P replacing O (P$_\text{O}$) (site 7 of 8) in ordered Mg$_{0.125}$Zn$_{0.875}$O (P3m1) (sublattice concentration 1/24) was studied in PBE0, where its calculated largest gap near E$_{F}$ equals 1.007 eV, its calculated energy gap between occupied and unoccupied states equals 0.000 eV, its total spin moment m$_{s}$ of the cell equals 1 μ_B and its largest on-site spin moment equals 0.292 μ_B.